DFT results

| crystal | symmetry | system | theory | remark | result |
|---|---|---|---|---|---|
| ScNbS4 | P2/m | atomically thin sheet, 3L | DFT-LDA | - | DOS near EF (about ±0.2 eV) 0.130 states/eV per atom |
| ordered Hf0.5Ti0.5SSe | P2/m | - | PBE+D3(BJ) | doubtful | DOS near EF (about ±0.2 eV) 0.150 states/eV per atom |
| NiAuSn2 | P-3m1 | - | r2SCAN meta-GGA | - | DOS near EF (about ±0.2 eV) 0.457 states/eV per atom; mean Fermi velocity ⟨vF⟩ 7.361 10⁵ m/s |
| W | Im-3m | - | GGA-PBE | - | DOS near EF (about ±0.2 eV) 0.447 states/eV per atom; mean Fermi velocity ⟨vF⟩ 7.882 10⁵ m/s |
| Ti2CrN3 | Immm | - | r2SCAN meta-GGA | - | DOS near EF (about ±0.2 eV) 0.346 states/eV per atom; spin polarisation near the Fermi level -13.75 %; largest local magnetic moment (spin contribution) 2.519 μ_B |
| YCI | C2/m | atomically thin sheet, 2L | r2SCAN+rVV10 | - | DOS near EF (about ±0.2 eV) 0.295 states/eV per atom |
| Fe3Ni2 | R-3m | (0001) surface, 8.2 Å film | GGA-PBEsol | - | DOS near EF (about ±0.2 eV) 1.436 states/eV per atom; spin polarisation near the Fermi level -69.46 %; largest local magnetic moment (spin contribution) 3.063 μ_B |
| (010)-oriented HfZrTiN3 surface | Imm2 | thickness t = 8.9 Å | r2SCAN meta-GGA | - | DOS near EF (about ±0.2 eV) 0.434 states/eV per atom |
| ZrTiSi2 | - | (100) film, about 8 Å thick (on the ordered crystal's own axes), with V for the outermost Ti | r2SCAN meta-GGA | - | DOS near EF (about ±0.2 eV) 0.490 states/eV per atom; spin polarisation near the Fermi level 5.16 %; largest local magnetic moment (spin contribution) 1.891 μ_B |
| ordered Zr0.5Ti0.5Se2 | P2/m | - | DFT-LDA | - | DOS near EF (about ±0.2 eV) 0.236 states/eV per atom |
| (001)-oriented S surface | Cmmm | thickness t = 10.3 Å | GGA-PBE | - | DOS near EF (about ±0.2 eV) 0.520 states/eV per atom |
| (100)-oriented IrCo2 surface | Immm | thickness t = 5.1 Å | revPBE | doubtful | DOS near EF (about ±0.2 eV) 2.414 states/eV per atom |
| PtNiGeSi | Pmc21 | (010) surface, 5.9 Å film | GGA-PBE | - | DOS near EF (about ±0.2 eV) 0.626 states/eV per atom |
| NaFeAs | - | thin film exposing the (100) face, thickness ≈ 8 Å, indices referred to the ordered cell | revPBE | - | DOS near EF (about ±0.2 eV) 0.484 states/eV per atom; spin polarisation near the Fermi level -30.97 %; largest local magnetic moment (spin contribution) 1.998 μ_B |
| SrCu2Ga | R-3m | (11-20) surface, 6.3 Å film | r2SCAN meta-GGA | - | DOS near EF (about ±0.2 eV) 0.631 states/eV per atom |
| SnPtSe4 | C2/m | - | rSCAN | - | DOS near EF (about ±0.2 eV) 0.088 states/eV per atom |
| (001)-oriented β-FeB surface | - | thickness t = 6.0 Å | DFT-LDA | - | DOS near EF (about ±0.2 eV) 0.637 states/eV per atom; spin polarisation near the Fermi level -34.46 %; largest local magnetic moment (spin contribution) 2.212 μ_B |
| (100)-oriented AlPb surface | C2/m | thickness t = 5.3 Å | BLYP | - | DOS near EF (about ±0.2 eV) 0.565 states/eV per atom |
| In2Te3 | R-3m | atomically thin sheet, 2L | PBE+D3(BJ) | - | DOS near EF (about ±0.2 eV) 0.355 states/eV per atom |
| (11-20)-oriented Ge3C surface | P3m1 | thickness t = 3.6 Å | optB88-vdW | - | DOS near EF (about ±0.2 eV) 0.183 states/eV per atom |
| (010)-oriented TiVSi4 surface | Amm2 | thickness t = 6.9 Å | GGA-PBE | - | DOS near EF (about ±0.2 eV) 0.515 states/eV per atom |
| δ′-NbN | P63/mmc | - | DFT-LDA | - | DOS near EF (about ±0.2 eV) 0.209 states/eV per atom; mean Fermi velocity ⟨vF⟩ 4.533 10⁵ m/s |
| (100)-oriented ordered Hf0.4Zr0.6N surface | C2/m | thickness t = 18.5 Å | GGA-PBEsol | - | DOS near EF (about ±0.2 eV) 0.350 states/eV per atom |
| TaNbC | P3m1 | - | GGA-PBE | - | DOS near EF (about ±0.2 eV) 0.289 states/eV per atom |
| RuNi2Si6 | Immm | (110) surface, 9.5 Å film | RPBE | - | DOS near EF (about ±0.2 eV) 0.364 states/eV per atom |
| TiCu | - | thin film exposing the (100) face, ~8 Å thick | vdW-DF-cx | - | DOS near EF (about ±0.2 eV) 0.968 states/eV per atom |
| (11-20)-oriented Ni2AsBi surface | P-6m2 | thickness t = 5.7 Å | GGA-PBEsol | - | DOS near EF (about ±0.2 eV) 0.771 states/eV per atom |
| (110)-oriented CuSe surface | F-43m | thickness t = 5.7 Å | r2SCAN meta-GGA | - | DOS near EF (about ±0.2 eV) 1.164 states/eV per atom |
| (10-10)-oriented Li5Mg surface | P-62m | thickness t = 4.6 Å | GGA-PBE | - | DOS near EF (about ±0.2 eV) 0.577 states/eV per atom |
| L10 NiFe | P4/mmm | (110) surface, 8.7 Å film | r2SCAN meta-GGA | - | DOS near EF (about ±0.2 eV) 0.738 states/eV per atom; spin polarisation near the Fermi level -60.88 %; largest local magnetic moment (spin contribution) 3.121 μ_B |
| Cu2TlSe2 | I4/mmm | - | r2SCAN+SOC | - | DOS near EF (about ±0.2 eV) 0.445 states/eV per atom |
| AgCdSb | F-43m | (110) surface, 4.6 Å film | GGA-PBEsol | - | DOS near EF (about ±0.2 eV) 0.203 states/eV per atom |